DFT results

optB88-vdW//rev-vdW-DF2 gives RuO2* dissociation to RuO* + O* on C/Ru(0001) with 3.9 C atoms/nm² (1.02 nm² of surface per periodic cell) (remark: the same calculation in rev-vdW-DF2 missed its lab check on clean surfaces' barriers; the search may have missed a lower arrangement of the layer; any barrier to entering the layer is left out) an ETS relative to the gas-phase reactant of -4.21 eV.

rev-vdW-DF2 predicts that the elementary step H2O* → OH* + H* on CH2CHCH2-covered Mo(110) with 2.7 preadsorbed CH2CHCH2 per nm² (1.12 nm² of surface per periodic cell) (remark: this method missed its lab check on clean surfaces' barriers; any barrier to entering the layer is left out) has an ETS relative to the gas-phase reactant of -0.21 eV.